We ran r2SCAN on Co6PtNi in C2/m (-2.4% uniaxial strain along [100]) and found that its calculated E_gap is 0.00 eV.

When MnPd4Pt in C2/m is calculated with mTASK, the N(E) within ~0.4 eV of E_F is 0.896 states/eV per atom and the largest on-site spin moment is 4.419 Bohr magnetons.

When Ta2NbPO10 in Cm (on the lattice of Ta2NbVO10) is calculated with PBEsol, the calculated E_gap is 2.43 eV.

We ran GAM on intermetallic Mo7Co6 in R-3m and found that its N(E) within ~0.4 eV of E_F is 1.168 states/eV per atom.

When intermetallic Au5Al in P4/mmm (+1.6% biaxial strain in the (001) plane) is calculated with SevenNet-l3i5 (machine-learned potential), the elastic strain energy is 2.163 meV atom⁻¹ and the average in-plane stress (tensile positive) is 1.282 GPa.

When Hf2InTe4 in P2/m (+3% uniaxial strain along [010]) is calculated with r2SCAN, the a is 6.893 Å, the b-axis lattice constant is 4.115 Å, the unit-cell edge length c is 8.491 Å, the crystal density is 6.773 g/cm^3, the average nearest-neighbor distance is 2.967 Å and the min. In–1NN distance is 3.387 Å.

We ran r2SCAN on Mn3Al2Si (manganese aluminum silicide) in Cmmm (remark: doubtful: it relaxed to a cell whose proportions differ from the given one's by over 8%) and found that its N(E) within ~0.2 eV of E_F is 0.419 states/eV per atom, its DOS spin polarization near E_F is -33.14 %, its largest on-site spin moment is 2.658 Bohr magnetons and its atomic orbital magnetic moment (most magnetic element) is 0.017 Bohr magnetons.

We ran PBEsol on intermetallic Ir3Co in I4/mmm (-2% uniaxial strain along [001]) and found that its N(E) within ~0.2 eV of E_F is 1.215 states/eV per atom, its avg. Fermi velocity v_F is 4.196 10⁵ m/s, its DOS spin polarization near E_F is 3.84 %, its largest on-site spin moment is 1.038 Bohr magnetons, its atomic orbital magnetic moment (most magnetic element) is 0.007 Bohr magnetons and its elastic strain energy is 7.097 meV atom⁻¹.

We ran HSE06 on intermetallic Eu3MgPt4 in P4/mmm and found that its cell volume per atom is 21.6 Å³/atom.

We ran PBEsol on Ga2NP in Cm and found that its N(E) within ~0.4 eV of E_F is 0.031 states/eV per atom.

We ran LDA on intermetallic Ti2Ni2In in P4/mbm (remark: doubtful: it includes the strain energy of another functional's geometry) and found that its formation energy is -0.45 eV atom⁻¹.

When KCuC2 (potassium copper carbide) in P4/mmm is calculated with SevenNet-0 (machine-learned potential), the G_VRH is 16.37 GPa, the VRH Young's modulus is 41.89 GPa, the C11 is 24.98 GPa, the C12 is 14.89 GPa, the C13 is -5.98 GPa and the C33 is 350.5 GPa.

We ran r2SCAN on intermetallic LaFe2Pb in P63/mmc and found that its N(E) within ~0.2 eV of E_F is 0.632 states/eV per atom, its DOS spin polarization near E_F is -43.45 % and its largest on-site spin moment is 2.698 Bohr magnetons.

We ran PET-OMat-S (machine-learned potential) on ZrSnS4 in P-4m2 and found that its formation energy is -0.94 eV atom⁻¹.

When ordered Si0.5Sn0.5 in Pnnm is calculated with r2SCAN, the G_VRH is 42.53 GPa, the VRH Young's modulus is 104.4 GPa, the Hill-averaged Poisson ratio is 0.228, the Vickers hardness (empirical model) is 6.422 GPa and the longitudinal sound velocity v_l (polycrystalline) is 5.173 km s⁻¹.

When intermetallic IrCu in Pm-3m is calculated with r2SCAN, the compression modulus is 260 GPa.